First-principles data

1. NiGeO3 (R-3, rhombohedral): r²SCAN, with HSE06's ε∞ highest vibration at Γ, with the longitudinal shift 729 cm⁻¹, static birefringence 0.36
2. CaGa6Te10 (C2, monoclinic), (1 1 -1) facet: r²SCAN+rVV10 surface energy 0.3 J/m²
3. Rb2InGe4As7 (Cm): r²SCAN+rVV10 free path beyond which half of the heat is carried at 300 K by the Boltzmann equation in r2SCAN 14.5 nm, share of the heat-carrying phonons' scattering that is by four-phonon collisions at 300 K by the Boltzmann equation in r2SCAN 12.0 %
4. Zn2GeSiAs4 (I-4, tetragonal): HSE (remark: without LO-TO splitting) highest zone-center phonon 394 cm⁻¹
5. ordered InSb0.5P0.5 (I-42d, tetragonal): r²SCAN lattice thermal conductivity along a at 300 K by the Boltzmann equation in r2SCAN 14.10 W/(m K), lattice thermal conductivity along b at 300 K by the Boltzmann equation in r2SCAN 14.10 W/(m K), lattice thermal conductivity along c at 300 K by the Boltzmann equation in r2SCAN 13.51 W/(m K), free path beyond which half of the heat is carried at 300 K by the Boltzmann equation in r2SCAN 394.4 nm, mean lattice thermal conductivity with one isotope of each element at 300 K by the Boltzmann equation in r2SCAN 13.95 W/(m K), share of the heat-carrying phonons' scattering that is by four-phonon collisions at 300 K by the Boltzmann equation in r2SCAN 14.6 %
6. FeSbS (P2_1/c, monoclinic): derived from AMSET without the carriers' screening of phonons (r²SCAN's bands fitted to HSE06's, with spin-orbit coupling), and from the phonons' Boltzmann equation (r²SCAN+rVV10) peak figure of merit with electrons at 600 K for the lattice scaled from 300 K 0.31
7. NdRh6Sb4 (P-6m2): r²SCAN+rVV10 bulk modulus 172 GPa
8. Ho2O2(CN2) (P-3m1), (01-11) surface: r²SCAN+rVV10 surface energy 1.0 J/m²
9. SiSe2 (P-3m1): r²SCAN electron-phonon coupling λ with 0.1 electrons per atom in r2SCAN 0.39, logarithmic mean energy of the phonons that couple with 0.1 electrons per atom in r2SCAN 17.1 meV, superconducting temperature by anisotropic theory with 0.1 electrons per atom in r2SCAN 0.6 K, superconducting temperature with 0.1 electrons per atom in r2SCAN 0.6 K
10. NaAgO (I4/mmm): HSE magnetic moment 0.0 μB per atom
11. rhombohedral Al4C3: derived from AMSET without the carriers' screening of phonons (r²SCAN's bands fitted to HSE06's, with spin-orbit coupling), and from the phonons' Boltzmann equation (r²SCAN+rVV10) peak figure of merit with holes at 900 K for the lattice scaled from 300 K 0.12
12. BaSiTeO6 (P312, trigonal): HSE calculated least direct gap 5.65 eV, density 5.17 g/cm³, energy above competing phases 24 meV/atom
13. rock salt TmP: r²SCAN formation energy -1.9 eV per atom
14. Sr3Sn2O7 (Cmc21), temperature: 300, mass of: Sr, mass: 40.1: Boltzmann equation in r²SCAN, with Sr's mass set to 40.1 mean lattice thermal conductivity at 300 K by the Boltzmann equation in r2SCAN, with one element's mass changed 2.80 W/(m K), lattice thermal conductivity in its best direction at 300 K by the Boltzmann equation in r2SCAN, with one element's mass changed 3.10 W/(m K), lattice thermal conductivity in its worst direction at 300 K by the Boltzmann equation in r2SCAN, with one element's mass changed 2.36 W/(m K), ratio of the best direction's lattice thermal conductivity to the worst's at 300 K by the Boltzmann equation in r2SCAN, with one element's mass changed 1.31, mean lattice thermal conductivity with one isotope of each element at 300 K by the Boltzmann equation in r2SCAN, with one element's mass changed 2.81 W/(m K), mean width of the phonons, as a share of their frequency, at 300 K by the Boltzmann equation in r2SCAN, with one element's mass changed 3.36 %
15. Zr4CN3 (C2/m, monoclinic): r²SCAN density 7.06 g/cm³, energy above competing phases 1 meV/atom, cohesive energy 7.34 eV/atom, states at Fermi level 0.30 per eV per atom
16. Sr(IO3)2·H2O (P21/c), gap: own, wavelength: 589, thickness: 500: r²SCAN with independent particles and r²SCAN0's gap, at long wavelengths long-wave refractive index by independent particles 1.754, long-wave birefringence by independent particles 0.065
17. CaZn7O8 (P3m1, trigonal): r²SCAN, for one domain at 0 K size of the longitudinal piezoelectric coefficient d along c 16.2 pC/N
18. BaErAgS3 (C2/m, monoclinic): r²SCANh electronic permittivity 5.69, lowest optical vibration at Γ 21 cm⁻¹, highest vibration at Γ, with the longitudinal shift 300 cm⁻¹
19. MgNiF6 (R-3, rhombohedral): r²SCAN+U+rVV10 density 3.84 g/cm³, energy above competing phases -45 meV/atom
20. ordered TiSe1.5S1.5 (Pm, monoclinic): r²SCAN+rVV10 formation energy -1.0 eV per atom
21. Bi2Si2O7 (C2/m, monoclinic): r²SCAN with the gap of HSE06, with independent particles highest principal long-wave refractive index 2.01, energy of the single oscillator that stands for its dispersion 8.6 eV
22. double perovskite Ba2NiWO6, (1 1 1) facet: r²SCAN ionization energy 4.4 eV
23. CaNi3 (R-3m, rhombohedral): r²SCAN formation energy -0.1 eV per atom
24. CsPt2P2 (I4/mmm, tetragonal): r²SCAN formation energy -0.6 eV per atom
25. Cu2Te3 (C2/m, monoclinic), (2 0 -1) facet: r²SCAN+rVV10 surface energy 0.4 J/m²
26. YIn(BO3)2 (R-3, rhombohedral): r²SCAN Debye mean of the sound speeds 4.11 km/s, highest sound speed in any direction 8.18 km/s, lowest sound speed in any direction 3.10 km/s, acoustic impedance of a polycrystal 34.5 MRayl, least lattice thermal conductivity at 300 K by Cahill's model 1.29 W/(m K)
27. PbNbO3 (Imma, orthorhombic): r²SCAN volume 13 Å³ per atom
28. Y4Sb3 (R-3m): LDA magnetic moment 0.0 μB per atom
29. GdTiTaO6 (P312, trigonal): Boltzmann equation in r²SCAN (remark: without scattering by spins) ratio of the best direction's lattice thermal conductivity to the worst's at 300 K by the Boltzmann equation in r2SCAN 1.59, lattice thermal conductivity in r2SCAN at 300 K in the worst direction 2.36 W/(m K), mean lattice thermal conductivity at 300 K by the Boltzmann equation in r2SCAN 3.28 W/(m K)
30. L21 Co2HfGa: r²SCAN volume 14 Å³ per atom
31. Ni4SiB (Pnma): r²SCAN bulk modulus 236 GPa
32. YAlCO (P6_3mc, hexagonal): r²SCAN calculated Kane energy of the transition across the least direct gap 0.31 eV